{"formula": "wurtzite gallium nitride", "sg": "#186", "case": "complex formed by an indium dopant on a gallium site and a manganese dopant on a gallium site, charge +2, spin 1, about C1 symmetry, nucleus: Ga with 4 N at 1.92 to 2.04 Å, 3.19 Å from the atom with the most spin", "xc": "HSE", "remark": "the isotropic part lacks core polarization", "isotropic ⁶⁹Ga hyperfine coupling a [MHz]": 27.4, "axial ⁶⁹Ga hyperfine coupling b (A∥ = a + 2b) [MHz]": 1.71}